Within LAK, BaAgSbO4 in P-42c is found to have an E_f of -1.67 eV/atom.
Within MACE-MPA-0 (machine-learned potential), tetragonal thulium silver selenide (TmAgSe₂) in P4̄2₁m is found to have an E_f of -1.21 eV/atom.
tetragonal CaIn₂Po₄ in I422 was studied in PET-MAD-S 1.6 (machine-learned potential), where its E_f equals -0.60 eV/atom.
Within SCAN+rVV10, tetragonal K₂NaZrOF₅ in I4mm (remark: doubtful: it includes the strain energy of another functional's geometry) is found to have an E_f of -3.41 eV/atom.
Within PET-OMat-S (machine-learned potential), Fe2Co5Ni5 in C2/m is found to have an E_f of -0.02 eV/atom.
Within r²SCAN, monoclinic Cu₄CdSi₂S₇ in C2 is found to have an E_f of -0.62 eV/atom.
orthorhombic Cd₂SSe in Pmmn was studied in GGA-PBEsol, where its E_f equals -0.49 eV/atom.
tetragonal Zn-Ti-In compound ZnTi₄In₅ in P4/mmm was studied in GGA-PBEsol, where its E_f equals -0.12 eV/atom.